Relaxed structures from a DFT study of an As vacancy near the interface of pseudomorphic Al0.25Ga0.75As on GaAs(001)

They can include metastable forms and reference structures, such as a clean host or a free molecule. Learned potentials proposed many of the starting structures, and made any amorphous part.

A periodic cell (Al12As95Ga84, charge +3), relaxed in r2SCAN:
191
Lattice="11.3359 0 0 0 11.3359 0 0 0 34.0223" pbc="T T T"
As 1.406 1.41 0.686
As 7.074 1.411 0.686
As 4.243 4.247 0.687
As 9.91 4.247 0.686
As 1.405 7.079 0.687
As 7.074 7.078 0.687
As 4.24 9.914 0.684
As 9.91 9.915 0.688
Ga 5.663 2.833 2.116
Ga 11.33 2.832 2.116
Ga 2.829 5.667 2.116
Ga 8.496 5.666 2.116
Ga 5.661 8.5 2.115
Ga 11.33 8.5 2.117
Ga 2.828 11.334 2.115
Ga 8.496 11.335 2.116
As 4.25 1.413 3.527
As 9.918 1.413 3.528
As 1.415 4.249 3.528
As 7.083 4.248 3.528
As 4.25 7.081 3.528
As 9.918 7.081 3.528
As 1.415 9.916 3.528
As 7.083 9.916 3.528
Ga 0.003 0 4.959
Ga 5.671 0.001 4.959
Ga 2.838 2.834 4.957
Ga 8.505 2.834 4.958
Ga 0.003 5.669 4.959
Ga 5.671 5.668 4.959
Ga 2.837 8.502 4.957
Ga 8.506 8.502 4.958
As 1.425 1.415 6.367
As 7.092 1.417 6.368
As 4.259 4.249 6.369
As 9.925 4.25 6.368
As 1.425 7.085 6.369
As 7.093 7.083 6.368
As 4.257 9.918 6.367
As 9.928 9.917 6.37
Ga 2.846 0.003 7.801
Ga 8.514 0.003 7.8
Ga 0.011 2.836 7.798
Ga 5.681 2.837 7.803
Ga 2.846 5.67 7.8
Ga 8.513 5.67 7.801
Ga 0.014 8.505 7.805
Ga 5.679 8.504 7.798
As 4.266 1.417 9.21
As 9.934 1.419 9.208
As 1.431 4.251 9.206
As 7.101 4.253 9.213
As 4.268 7.085 9.208
As 9.934 7.085 9.211
As 1.437 9.922 9.216
As 7.099 9.919 9.206
Ga 0.018 0.008 10.642
Ga 5.689 0.002 10.639
Ga 2.851 2.839 10.637
Ga 8.525 2.839 10.643
Ga 0.019 5.668 10.639
Ga 5.689 5.676 10.642
Ga 2.862 8.505 10.645
Ga 8.519 8.506 10.638
As 7.109 1.417 12.048
As 4.271 4.255 12.045
As 1.439 7.087 12.045
As 9.938 9.922 12.045
As 1.437 1.427 12.052
As 9.945 4.253 12.057
As 7.11 7.09 12.054
As 4.288 9.917 12.058
Ga 2.857 0 13.463
Ga 8.53 0.006 13.477
Ga 0.028 2.844 13.492
Ga 5.696 2.843 13.465
Ga 2.862 5.677 13.472
Ga 8.532 5.678 13.48
Ga 0.02 8.504 13.469
Ga 5.714 8.51 13.498
As 4.278 1.417 14.867
As 9.948 1.412 14.896
As 1.437 4.284 14.902
As 7.114 4.255 14.878
As 4.276 7.093 14.888
As 9.95 7.097 14.897
As 1.438 9.922 14.872
As 7.161 9.911 14.921
Ga 5.719 0.019 16.277
Ga 8.53 2.841 16.3
Ga 2.878 2.857 16.275
Ga 0.022 5.711 16.348
Ga 5.705 5.678 16.294
Ga 2.822 8.486 16.295
Ga 0.002 11.294 16.31
Ga 8.603 8.512 16.389
As 1.397 1.445 17.681
As 7.124 1.41 17.711
As 4.291 4.249 17.695
As 9.94 4.26 17.718
As 7.11 7.095 17.719
As 4.295 9.886 17.677
As 1.435 7.136 17.785
As 10.079 9.882 17.858
Ga 3.097 0.249 18.87
Ga 5.727 2.861 19.112
Ga 2.87 5.662 19.098
Ga 8.544 5.701 19.13
Ga 8.529 11.3 19.114
Ga 0.019 2.865 19.15
Ga 5.686 8.484 19.154
Ga 0.302 8.613 19.478
As 9.918 1.414 20.516
As 1.422 4.284 20.538
As 7.098 4.289 20.541
As 4.19 7.123 20.532
As 7.092 9.918 20.541
As 4.283 1.459 20.563
As 9.961 7.117 20.557
Ga 2.51 8.568 21.697
Ga 8.467 2.825 21.977
Ga 2.804 2.859 21.951
Al 11.294 5.649 21.978
Al 5.623 5.688 21.95
Ga 8.481 8.47 21.953
Al 5.636 11.289 21.957
Al 11.202 0.061 22.062
As 4.092 9.873 23.226
As 1.374 7.093 23.337
As 1.418 1.395 23.351
As 7.041 1.394 23.36
As 4.236 4.249 23.363
As 9.884 4.231 23.377
As 7.05 7.075 23.362
As 9.885 9.877 23.388
Ga 5.566 8.494 24.708
Ga 8.458 -0.001 24.796
Ga 5.641 2.824 24.79
Ga 11.296 2.816 24.789
Ga 2.813 5.68 24.761
Ga 8.465 5.659 24.793
Ga 11.324 8.474 24.805
Ga 2.824 11.296 24.769
As 4.217 1.401 26.185
As 9.888 1.402 26.204
As 1.395 4.245 26.174
As 7.056 4.239 26.203
As 4.215 7.086 26.189
As 9.883 7.075 26.202
As 1.395 9.911 26.201
As 7.013 9.896 26.154
Ga 2.805 2.826 27.611
Ga 8.475 2.827 27.629
Al 5.638 5.665 27.607
Al 11.308 5.655 27.608
Ga 2.807 8.496 27.627
Ga 8.449 8.495 27.603
Al 5.638 11.326 27.604
Al 11.311 11.323 27.618
As 1.389 1.409 29.028
As 7.055 1.401 29.026
As 4.226 4.245 29.022
As 9.9 4.245 29.032
As 1.389 7.069 29.027
As 7.051 7.075 29.029
As 4.231 9.914 29.032
As 9.882 9.91 29.018
Ga 5.645 2.828 30.448
Ga 11.305 8.493 30.445
Ga 11.316 2.828 30.458
Ga 2.812 5.659 30.453
Ga 8.48 5.664 30.452
Ga 5.646 8.497 30.458
Ga 2.813 11.332 30.453
Ga 8.478 11.329 30.454
As 4.232 1.412 31.869
As 9.899 1.41 31.869
As 1.401 4.243 31.872
As 7.067 4.242 31.866
As 4.23 7.078 31.869
As 9.898 7.079 31.87
As 1.394 9.91 31.862
As 7.068 9.911 31.872
Ga 2.821 2.83 33.298
Ga 8.487 2.831 33.296
Al 5.654 5.664 33.29
Al 11.322 5.665 33.291
Ga 2.816 8.498 33.293
Ga 8.488 8.499 33.299
Al 5.654 11.333 33.291
Al 11.321 11.331 33.29

A periodic cell (Al12As95Ga84, charge +2, net moment 1 μB), relaxed in r2SCAN:
191
Lattice="11.3359 0 0 0 11.3359 0 0 0 34.0223" pbc="T T T"
As 1.415 1.416 0.695
As 7.082 1.417 0.695
As 4.252 4.254 0.695
As 9.919 4.254 0.695
As 1.413 7.086 0.695
As 7.082 7.084 0.695
As 4.25 9.923 0.695
As 9.92 9.921 0.694
Ga 2.833 0.002 2.12
Ga 8.501 0.001 2.119
Ga -0.001 2.835 2.119
Ga 5.667 2.836 2.12
Ga 2.833 5.67 2.119
Ga 8.501 5.669 2.12
Ga 5.666 8.504 2.119
Ga 11.334 8.503 2.12
As 4.251 1.418 3.534
As 9.919 1.417 3.533
As 1.416 4.253 3.533
As 7.083 4.253 3.533
As 4.251 7.085 3.533
As 9.918 7.085 3.534
As 1.416 9.921 3.533
As 7.083 9.921 3.533
Ga 0 0.001 4.957
Ga 5.668 0.001 4.957
Ga 2.834 2.836 4.956
Ga 8.502 2.835 4.956
Ga -0.001 5.669 4.957
Ga 5.667 5.669 4.957
Ga 2.833 8.503 4.955
Ga 8.501 8.503 4.956
As 1.417 1.417 6.37
As 7.085 1.418 6.37
As 4.251 4.252 6.37
As 9.918 4.251 6.37
As 1.417 7.086 6.369
As 7.084 7.085 6.37
As 4.25 9.92 6.369
As 9.919 9.919 6.369
Ga 2.835 0.001 7.793
Ga 8.503 0.001 7.791
Ga 0 2.833 7.792
Ga 5.669 2.835 7.792
Ga 2.834 5.67 7.791
Ga 8.501 5.668 7.792
Ga -0.001 8.502 7.793
Ga 5.667 8.503 7.791
As 4.252 1.418 9.207
As 9.92 1.417 9.207
As 1.417 4.251 9.204
As 7.085 4.251 9.209
As 4.251 7.086 9.207
As 9.919 7.084 9.207
As 1.417 9.919 9.208
As 7.085 9.919 9.204
Ga 0.001 0 10.627
Ga 5.672 0.001 10.624
Ga 2.836 2.838 10.624
Ga 8.503 2.833 10.627
Ga 0 5.665 10.624
Ga 5.668 5.669 10.627
Ga 2.834 8.502 10.628
Ga 8.499 8.501 10.624
As 1.42 1.421 12.04
As 7.087 1.417 12.044
As 9.92 4.25 12.044
As 4.252 4.252 12.044
As 1.416 7.08 12.041
As 7.085 7.085 12.044
As 4.257 9.921 12.041
As 9.915 9.917 12.04
Ga 2.847 0.012 13.45
Ga 8.506 0.001 13.459
Ga 0 2.831 13.459
Ga 5.674 2.839 13.458
Ga 2.836 5.67 13.459
Ga 8.498 5.663 13.458
Ga 5.667 8.501 13.459
Ga 11.325 8.49 13.451
As 1.419 9.918 14.845
As 4.259 1.424 14.882
As 9.92 1.417 14.881
As 1.418 4.25 14.88
As 7.087 4.25 14.882
As 4.252 7.085 14.881
As 9.913 7.078 14.882
As 7.087 9.918 14.88
Ga 5.691 0.02 16.293
Ga 8.503 2.833 16.299
Ga 2.857 2.856 16.296
Ga 11.316 5.645 16.293
Ga 5.67 5.667 16.296
Ga 2.82 8.517 16.263
Ga 8.481 8.48 16.296
Ga 0.016 11.321 16.26
As 1.387 1.427 17.7
As 7.104 1.417 17.732
As 9.92 4.233 17.732
As 4.254 4.271 17.731
As 1.449 7.068 17.7
As 7.066 7.082 17.731
As 4.269 9.887 17.699
As 9.909 9.95 17.7
Ga 3.057 0.216 18.94
Ga 11.12 8.28 18.939
Ga 5.696 2.863 19.125
Ga 8.474 5.64 19.126
Ga 8.514 0.01 19.175
Ga 11.326 2.822 19.174
Ga 2.86 5.689 19.181
Ga 5.647 8.476 19.18
As 10.044 1.292 20.592
As 4.278 1.452 20.589
As 1.419 4.255 20.55
As 7.082 4.254 20.581
As 9.885 7.059 20.589
As 4.099 7.237 20.61
As 7.081 9.917 20.55
Al 5.6 5.736 21.949
Ga 2.47 8.865 21.853
Al 0.25 11.086 21.919
Ga 2.81 2.847 21.997
Ga 8.554 2.782 21.976
Al 0.024 5.669 21.989
Ga 8.489 8.527 21.996
Al 5.666 11.311 21.989
As 1.414 7.145 23.344
As 4.19 9.922 23.344
As 1.423 1.369 23.362
As 7.086 1.411 23.372
As 9.924 4.25 23.372
As 4.253 4.268 23.37
As 7.068 7.083 23.371
As 9.966 9.914 23.362
Ga 2.861 0.014 24.817
Ga 8.522 0.004 24.781
Ga 5.672 2.843 24.795
Ga 11.332 2.814 24.78
Ga 2.831 5.704 24.77
Ga 8.492 5.664 24.795
Ga 5.632 8.505 24.769
Ga 11.321 8.474 24.816
As 4.26 1.436 26.222
As 9.92 1.416 26.21
As 1.418 4.255 26.177
As 7.084 4.251 26.213
As 4.241 7.095 26.208
As 9.899 7.076 26.222
As 1.416 9.919 26.206
As 7.079 9.918 26.177
Al 5.678 0.002 27.616
Ga 8.502 2.833 27.635
Ga 2.831 2.852 27.629
Al 5.662 5.674 27.622
Al 11.334 5.658 27.616
Ga 2.825 8.51 27.635
Ga 8.483 8.505 27.629
Al 0.004 11.332 27.624
As 1.413 1.422 29.036
As 7.083 1.413 29.043
As 4.25 4.262 29.044
As 9.923 4.252 29.043
As 1.409 7.078 29.037
As 7.073 7.085 29.044
As 4.258 9.926 29.037
As 9.914 9.922 29.036
Ga 2.835 0.005 30.458
Ga 8.502 0 30.467
Ga -0.001 2.833 30.467
Ga 5.666 2.836 30.462
Ga 2.83 5.673 30.467
Ga 8.5 5.67 30.462
Ga 5.663 8.506 30.467
Ga 11.33 8.501 30.458
As 4.249 1.42 31.88
As 9.917 1.418 31.883
As 1.416 4.252 31.882
As 7.084 4.252 31.879
As 4.246 7.09 31.883
As 9.915 7.087 31.88
As 1.416 9.92 31.872
As 7.084 9.92 31.882
Al 0.001 -0.001 33.297
Al 5.666 0.002 33.298
Ga 2.833 2.836 33.306
Ga 8.5 2.836 33.305
Al 5.666 5.67 33.297
Al 11.334 5.67 33.298
Ga 2.83 8.507 33.304
Ga 8.5 8.503 33.305

A periodic cell (Al12As95Ga84, charge +2, net moment 1 μB), relaxed in r2SCAN:
191
Lattice="11.3359 0 0 0 11.3359 0 0 0 34.0223" pbc="T T T"
As 1.409 1.404 0.687
As 7.077 1.406 0.691
As 4.247 4.243 0.69
As 9.914 4.243 0.69
As 1.409 7.074 0.691
As 7.077 7.073 0.689
As 4.246 9.911 0.69
As 9.915 9.911 0.69
Ga 5.665 2.829 2.116
Ga 11.333 2.828 2.115
Ga 2.831 5.662 2.116
Ga 8.498 5.663 2.116
Ga 5.664 8.496 2.115
Ga 11.333 8.497 2.116
Ga 2.83 11.33 2.115
Ga 8.499 11.331 2.115
As 4.246 1.416 3.53
As 9.914 1.416 3.531
As 1.411 4.251 3.531
As 7.078 4.251 3.53
As 4.246 7.084 3.531
As 9.914 7.084 3.531
As 1.41 9.919 3.53
As 7.079 9.919 3.531
Ga 5.665 0.005 4.956
Ga 11.333 0.004 4.956
Ga 2.832 2.838 4.955
Ga 8.499 2.838 4.955
Ga 5.665 5.672 4.956
Ga 11.333 5.673 4.957
Ga 2.83 8.506 4.955
Ga 8.5 8.506 4.955
As 1.412 1.425 6.369
As 7.079 1.427 6.37
As 4.246 4.26 6.37
As 9.913 4.26 6.37
As 1.411 7.096 6.372
As 7.08 7.094 6.369
As 4.245 9.928 6.369
As 9.914 9.928 6.371
Ga 2.831 0.014 7.796
Ga 8.499 0.014 7.795
Ga 5.666 2.849 7.798
Ga 11.334 2.847 7.793
Ga 2.832 5.681 7.795
Ga 8.499 5.682 7.796
Ga 5.665 8.515 7.793
Ga 11.333 8.518 7.801
As 4.245 1.435 9.211
As 9.914 1.437 9.209
As 1.412 4.268 9.207
As 7.08 4.271 9.213
As 4.248 7.103 9.209
As 9.912 7.103 9.212
As 1.413 9.942 9.217
As 7.079 9.936 9.207
Ga 5.666 0.02 10.631
Ga 11.332 0.032 10.64
Ga 2.83 2.858 10.634
Ga 8.504 2.858 10.636
Ga 5.667 5.694 10.638
Ga 11.334 5.688 10.632
Ga 2.835 8.523 10.635
Ga 8.496 8.525 10.635
As 7.082 1.441 12.043
As 4.244 4.279 12.048
As 1.413 7.108 12.045
As 9.914 9.945 12.046
As 1.407 1.46 12.06
As 9.917 4.281 12.053
As 7.08 7.115 12.058
As 4.251 9.944 12.05
Ga 2.824 0.026 13.458
Ga 8.504 0.033 13.465
Ga 0.001 2.89 13.495
Ga 5.671 2.866 13.458
Ga 2.832 5.7 13.472
Ga 8.507 5.703 13.476
Ga 5.666 8.534 13.485
Ga 11.331 8.526 13.464
As 9.918 1.449 14.884
As 4.241 1.45 14.863
As 1.4 4.34 14.927
As 7.083 4.284 14.877
As 4.235 7.12 14.897
As 9.924 7.121 14.898
As 1.414 9.941 14.874
As 7.107 9.943 14.896
Ga 5.681 0.05 16.263
Ga 2.845 2.893 16.27
Ga 8.508 2.878 16.292
Ga 5.667 5.701 16.291
Ga 2.777 8.5 16.317
Ga 8.535 8.533 16.338
Ga 11.304 11.323 16.285
Ga 0.011 5.794 16.397
As 1.373 1.463 17.669
As 7.068 1.464 17.691
As 4.235 4.303 17.709
As 9.928 4.288 17.717
As 7.088 7.106 17.712
As 4.275 9.902 17.68
As 9.957 9.938 17.774
As 1.353 7.281 17.891
Ga 3.078 0.273 18.857
Ga 8.486 0.038 19.077
Ga 5.687 2.902 19.105
Ga 11.314 2.859 19.144
Ga 2.778 5.706 19.104
Ga 8.537 5.723 19.129
Ga 5.709 8.533 19.144
Ga 0.113 8.913 19.538
As 9.937 1.372 20.518
As 1.42 4.252 20.54
As 7.129 4.261 20.536
As 4.267 7.069 20.506
As 9.96 7.149 20.539
As 7.13 9.92 20.541
As 4.283 1.455 20.559
Al 0.024 11.028 21.662
Al 11.305 5.655 21.923
Al 5.696 11.31 21.925
Ga 2.783 2.8 21.97
Ga 8.52 2.795 21.958
Al 5.67 5.621 21.963
Ga 8.493 8.446 21.986
Ga 3.023 8.264 22.18
As 1.359 1.231 23.206
As 9.938 9.886 23.328
As 7.079 1.393 23.36
As 4.237 4.207 23.361
As 9.925 4.224 23.355
As 1.371 7.03 23.401
As 7.064 7.037 23.38
As 4.268 9.933 23.377
Ga 11.329 2.721 24.696
Ga 5.662 2.803 24.791
Ga 2.84 5.605 24.813
Ga 8.5 5.626 24.793
Ga 5.676 8.455 24.811
Ga 11.313 8.498 24.806
Ga 2.788 11.321 24.77
Ga 8.518 11.312 24.757
As 4.23 1.383 26.184
As 9.918 1.381 26.187
As 1.394 4.159 26.155
As 7.08 4.217 26.204
As 4.236 7.055 26.21
As 9.911 7.053 26.201
As 1.415 9.892 26.208
As 7.099 9.896 26.186
Ga 2.827 2.799 27.621
Ga 8.502 2.803 27.621
Al 5.665 5.638 27.621
Al 11.333 5.612 27.588
Ga 2.825 8.474 27.637
Ga 8.498 8.471 27.629
Al 5.661 11.306 27.599
Al 11.33 11.31 27.618
As 1.406 1.388 29.037
As 7.074 1.384 29.024
As 4.244 4.226 29.03
As 9.919 4.225 29.03
As 1.402 7.037 29.02
As 7.075 7.057 29.036
As 4.253 9.898 29.031
As 9.916 9.898 29.034
Ga 11.33 8.469 30.449
Ga 5.664 2.809 30.451
Ga 11.332 2.812 30.46
Ga 2.829 5.643 30.456
Ga 8.501 5.644 30.455
Ga 5.664 8.481 30.46
Ga 2.832 11.313 30.456
Ga 8.494 11.313 30.456
As 4.245 1.399 31.873
As 9.91 1.399 31.873
As 1.411 4.232 31.876
As 7.08 4.23 31.87
As 4.242 7.066 31.872
As 9.912 7.066 31.874
As 1.412 9.893 31.867
As 7.08 9.9 31.876
Ga 2.831 2.819 33.299
Ga 8.497 2.82 33.299
Al 5.665 5.653 33.289
Al 11.333 5.654 33.294
Ga 2.829 8.487 33.299
Ga 8.499 8.488 33.3
Al 5.664 11.322 33.293
Al 11.333 11.318 33.287

A periodic cell (Al12As95Ga84, charge +3), relaxed in HSE06:
191
Lattice="11.3359 0 0 0 11.3359 0 0 0 34.0223" pbc="T T T"
As 1.412 1.414 0.705
As 7.08 1.414 0.705
As 4.254 4.256 0.705
As 9.922 4.256 0.705
As 1.412 7.082 0.705
As 7.08 7.082 0.705
As 4.254 9.924 0.705
As 9.922 9.924 0.705
Ga 2.833 0.001 2.122
Ga 8.501 0.001 2.122
Ga -0.001 2.835 2.122
Ga 5.667 2.835 2.122
Ga 2.833 5.669 2.122
Ga 8.501 5.669 2.122
Ga -0.001 8.503 2.122
Ga 5.667 8.503 2.122
As 4.25 1.418 3.532
As 9.918 1.418 3.532
As 1.416 4.252 3.532
As 7.084 4.252 3.532
As 4.25 7.086 3.532
As 9.918 7.086 3.532
As 1.416 9.92 3.532
As 7.084 9.92 3.532
Ga -0.001 0.001 4.941
Ga 5.667 0.002 4.941
Ga 2.833 2.836 4.941
Ga 8.501 2.835 4.94
Ga -0.001 5.669 4.941
Ga 5.667 5.669 4.941
Ga 2.833 8.504 4.941
Ga 8.501 8.503 4.94
As 1.416 1.418 6.357
As 7.084 1.418 6.357
As 4.25 4.253 6.357
As 9.918 4.252 6.357
As 1.416 7.086 6.357
As 7.084 7.086 6.357
As 4.25 9.921 6.357
As 9.918 9.92 6.357
Ga 2.834 0.003 7.76
Ga 8.501 0.001 7.759
Ga -0.001 2.835 7.759
Ga 5.667 2.836 7.76
Ga 2.833 5.67 7.759
Ga 8.501 5.669 7.76
Ga 5.666 8.503 7.759
Ga 11.333 8.502 7.76
As 4.251 1.419 9.184
As 9.917 1.419 9.183
As 1.416 4.253 9.181
As 7.084 4.252 9.183
As 4.25 7.086 9.183
As 9.917 7.086 9.184
As 1.416 9.92 9.181
As 7.084 9.921 9.181
Ga -0.001 0.001 10.577
Ga 5.671 0.003 10.579
Ga 2.835 2.84 10.579
Ga 8.501 2.836 10.581
Ga 5.667 5.669 10.581
Ga 11.333 5.666 10.579
Ga 2.832 8.504 10.577
Ga 8.497 8.502 10.579
As 1.416 1.421 12.005
As 7.084 1.421 12.012
As 4.252 4.253 12.012
As 9.916 4.252 12.012
As 1.416 7.084 12.005
As 7.083 7.084 12.012
As 4.252 9.921 12.005
As 9.915 9.921 12.005
Ga 2.844 0.013 13.39
Ga 8.507 0.006 13.4
Ga 5.673 2.842 13.408
Ga 11.331 2.83 13.4
Ga 2.837 5.676 13.4
Ga 8.495 5.664 13.408
Ga 5.661 8.5 13.4
Ga 11.323 8.492 13.391
As 4.252 1.422 14.841
As 9.915 1.422 14.845
As 1.416 4.253 14.826
As 4.252 7.085 14.845
As 9.914 7.084 14.841
As 1.416 9.921 14.804
As 7.084 9.92 14.826
As 7.084 4.252 14.851
Ga 5.694 0.019 16.22
Ga 8.501 2.836 16.248
Ga 2.85 2.864 16.222
Ga 11.318 5.642 16.22
Ga 5.667 5.67 16.246
Ga 2.818 8.519 16.197
Ga 8.472 8.486 16.222
Ga 0.014 11.323 16.194
As 1.375 1.442 17.655
As 7.086 1.419 17.687
As 4.253 4.258 17.688
As 9.917 4.25 17.687
As 1.454 7.063 17.656
As 7.078 7.083 17.688
As 4.274 9.883 17.656
As 9.894 9.962 17.654
Ga 3.136 0.308 18.802
Ga 11.027 8.2 18.801
Ga 0.008 2.871 19.112
Ga 5.69 2.857 19.09
Ga 2.824 5.635 19.113
Ga 8.479 5.647 19.09
Ga 5.701 8.513 19.113
Ga 8.465 11.329 19.111
As 9.898 1.438 20.5
As 1.416 4.253 20.544
As 7.084 4.252 20.541
As 4.269 7.067 20.506
As 7.083 9.921 20.544
As 4.272 1.447 20.579
As 9.889 7.064 20.579
Ga 2.83 2.875 21.973
Ga 8.483 2.853 21.989
Al 0.003 5.641 21.96
Al 5.684 5.652 21.976
Ga 8.461 8.506 21.973
Al 5.696 11.333 21.96
Al 11.02 0.316 22.293
Ga 3.135 8.201 22.296
As 1.463 1.436 23.418
As 7.077 1.415 23.39
As 4.26 4.256 23.392
As 9.922 4.259 23.39
As 1.366 7.057 23.425
As 7.08 7.076 23.392
As 9.9 9.873 23.418
As 4.279 9.97 23.425
Ga 5.67 2.835 24.834
Ga 8.501 5.666 24.834
Ga 8.477 0.012 24.854
Ga 11.324 2.859 24.854
Ga 2.849 5.64 24.861
Ga 0.01 8.513 24.892
Ga 5.696 8.487 24.861
Ga 2.823 11.326 24.892
As 4.255 1.425 26.243
As 9.916 1.42 26.237
As 7.086 4.25 26.234
As 4.249 7.087 26.241
As 9.911 7.08 26.243
As 1.418 4.248 26.257
As 1.418 9.918 26.277
As 7.088 9.918 26.257
Al 5.664 0.005 27.673
Al 11.325 0.011 27.678
Ga 2.838 2.83 27.695
Ga 8.497 2.839 27.682
Al 5.671 5.664 27.663
Al 11.331 5.672 27.673
Ga 2.843 8.492 27.703
Ga 8.506 8.498 27.695
As 1.409 1.413 29.076
As 7.08 1.414 29.07
As 4.259 4.259 29.071
As 9.922 4.255 29.07
As 1.411 7.077 29.076
As 7.077 7.077 29.071
As 4.259 9.925 29.076
As 9.922 9.927 29.076
Ga 2.833 0 30.505
Ga 8.499 0.002 30.505
Ga 5.669 2.835 30.502
Ga 11.334 2.837 30.505
Ga 2.835 5.666 30.505
Ga 8.501 5.667 30.502
Ga 0 8.503 30.505
Ga 5.67 8.501 30.505
As 4.25 1.419 31.902
As 9.917 1.419 31.904
As 1.417 4.251 31.905
As 7.085 4.251 31.904
As 4.25 7.086 31.904
As 9.917 7.086 31.902
As 1.417 9.919 31.905
As 7.085 9.919 31.905
Al -0.001 0.002 33.318
Al 5.667 0.001 33.318
Ga 2.834 2.834 33.33
Ga 8.501 2.835 33.33
Al -0.001 5.67 33.318
Al 5.668 5.669 33.318
Ga 2.834 8.502 33.331
Ga 8.502 8.502 33.33

A periodic cell (Al12As95Ga84, charge +2, net moment 1 μB), relaxed in HSE06:
191
Lattice="11.3359 0 0 0 11.3359 0 0 0 34.0223" pbc="T T T"
As 1.412 1.414 0.699
As 7.08 1.415 0.7
As 4.254 4.256 0.699
As 9.921 4.256 0.7
As 1.412 7.083 0.7
As 7.08 7.082 0.699
As 4.253 9.924 0.7
As 9.922 9.924 0.699
Ga 2.833 0.002 2.118
Ga 8.501 0.002 2.118
Ga 5.667 2.836 2.118
Ga 11.335 2.835 2.118
Ga 2.833 5.67 2.118
Ga 8.501 5.67 2.118
Ga 5.667 8.504 2.118
Ga 11.335 8.504 2.118
As 4.249 1.419 3.532
As 9.917 1.419 3.532
As 1.415 4.253 3.532
As 7.083 4.253 3.532
As 4.249 7.087 3.532
As 9.917 7.087 3.532
As 1.415 9.921 3.532
As 7.083 9.921 3.532
Ga 5.666 0.003 4.944
Ga 11.334 0.002 4.944
Ga 2.832 2.836 4.944
Ga 8.5 2.836 4.944
Ga 5.666 5.67 4.944
Ga 11.334 5.67 4.944
Ga 2.832 8.505 4.944
Ga 8.5 8.504 4.944
As 1.415 1.419 6.362
As 7.083 1.42 6.362
As 4.249 4.254 6.362
As 9.916 4.254 6.362
As 1.414 7.088 6.362
As 7.082 7.087 6.362
As 4.248 9.922 6.362
As 9.917 9.922 6.362
Ga 2.832 0.004 7.771
Ga 8.5 0.003 7.769
Ga 5.666 2.837 7.771
Ga 11.333 2.836 7.769
Ga 2.832 5.672 7.769
Ga 8.499 5.67 7.771
Ga 5.665 8.505 7.769
Ga 11.333 8.504 7.771
As 4.248 1.421 9.194
As 9.916 1.421 9.193
As 1.414 4.254 9.191
As 7.082 4.254 9.195
As 4.248 7.088 9.193
As 9.915 7.088 9.194
As 1.414 9.923 9.194
As 7.082 9.922 9.191
Ga 5.668 0.005 10.596
Ga 11.332 0.004 10.597
Ga 2.832 2.841 10.597
Ga 8.499 2.837 10.599
Ga 5.665 5.672 10.599
Ga 11.332 5.668 10.596
Ga 2.831 8.505 10.596
Ga 8.496 8.505 10.597
As 1.413 1.425 12.022
As 7.082 1.422 12.026
As 4.248 4.255 12.027
As 9.915 4.255 12.026
As 1.413 7.085 12.021
As 7.081 7.088 12.027
As 4.251 9.923 12.021
As 9.911 9.923 12.022
Ga 2.839 0.013 13.415
Ga 8.5 0.006 13.427
Ga 5.669 2.842 13.429
Ga 11.33 2.837 13.427
Ga 2.832 5.675 13.426
Ga 8.494 5.668 13.429
Ga 5.662 8.504 13.426
Ga 11.324 8.497 13.415
As 1.415 9.921 14.829
As 4.248 1.423 14.857
As 9.913 1.423 14.861
As 1.413 4.258 14.857
As 7.082 4.255 14.863
As 4.248 7.088 14.861
As 9.913 7.088 14.858
As 7.079 9.924 14.857
Ga 2.819 8.517 16.232
Ga 0.009 11.327 16.226
Ga 5.677 0.021 16.258
Ga 8.497 2.839 16.268
Ga 2.846 2.856 16.255
Ga 5.665 5.672 16.265
Ga 11.316 5.66 16.258
Ga 8.481 8.49 16.255
As 1.375 1.438 17.678
As 7.083 1.423 17.701
As 4.25 4.261 17.701
As 9.913 4.253 17.701
As 1.445 7.081 17.689
As 7.075 7.086 17.701
As 4.256 9.891 17.688
As 9.899 9.962 17.678
Ga 3.04 0.23 18.913
Ga 11.107 8.297 18.914
Ga 8.484 0.013 19.129
Ga 5.683 2.857 19.105
Ga 11.323 2.853 19.129
Ga 2.824 5.646 19.128
Ga 8.479 5.653 19.105
Ga 5.691 8.512 19.128
As 9.936 1.4 20.533
As 1.416 4.244 20.547
As 4.243 7.093 20.52
As 7.093 9.92 20.547
As 4.27 1.445 20.582
As 7.087 4.249 20.554
As 9.892 7.066 20.582
Al 11.315 0.021 22
Ga 8.51 2.826 21.984
Ga 2.824 2.853 21.99
Al 0.005 5.644 21.96
Al 5.669 5.667 21.974
Ga 8.483 8.512 21.99
Al 5.692 11.331 21.96
Ga 2.988 8.348 22.169
As 1.43 1.399 23.377
As 7.082 1.413 23.382
As 4.259 4.257 23.386
As 9.923 4.254 23.382
As 1.373 7.067 23.408
As 7.079 7.077 23.386
As 9.937 9.906 23.378
As 4.269 9.963 23.407
Ga 2.823 0.008 24.849
Ga 8.507 0.009 24.811
Ga 5.672 2.835 24.819
Ga 11.327 2.828 24.811
Ga 2.847 5.652 24.835
Ga 8.501 5.664 24.819
Ga 5.684 8.489 24.835
Ga 11.328 8.512 24.849
As 4.255 1.424 26.231
As 9.92 1.416 26.224
As 1.414 4.239 26.224
As 7.087 4.249 26.226
As 4.248 7.088 26.23
As 9.912 7.081 26.231
As 1.418 9.918 26.242
As 7.096 9.922 26.224
Al 5.672 0.001 27.645
Al -0.001 5.664 27.645
Al 5.67 5.666 27.647
Al 11.333 0.003 27.653
Ga 2.836 2.834 27.667
Ga 8.502 2.834 27.661
Ga 2.836 8.5 27.673
Ga 8.502 8.5 27.667
As 1.411 1.413 29.059
As 7.081 1.412 29.056
As 4.257 4.258 29.058
As 9.924 4.255 29.056
As 1.411 7.075 29.058
As 7.078 7.079 29.058
As 4.26 9.925 29.057
As 9.923 9.925 29.059
Ga 2.835 0.001 30.484
Ga 8.501 0.001 30.487
Ga -0.001 2.835 30.486
Ga 5.669 2.834 30.484
Ga 2.834 5.668 30.487
Ga 8.502 5.667 30.484
Ga -0.001 8.501 30.484
Ga 5.668 8.502 30.487
As 4.25 1.419 31.893
As 9.918 1.418 31.894
As 1.417 4.251 31.895
As 7.085 4.251 31.893
As 4.25 7.086 31.894
As 9.918 7.085 31.893
As 1.417 9.918 31.892
As 7.085 9.919 31.895
Al 0 0 33.307
Al 5.667 0.001 33.308
Ga 2.833 2.835 33.318
Ga 8.501 2.835 33.318
Al -0.001 5.669 33.308
Al 5.667 5.669 33.307
Ga 2.833 8.503 33.318
Ga 8.501 8.503 33.318
